{"compound": "freestanding (1̄11)-oriented monoclinic HfO₂ (P21/c) thin film with a thickness of 6 cation layers", "system": "bare, doped with 2 Lu for Hf and 1 O vacancy per 44 Å² cell, dopants in the second cation layer", "method": "r2SCAN+rVV10", "remark": "this method missed its lab check", "segregation energy from the film's middle (negative if favorable) [eV per Lu]": -0.201}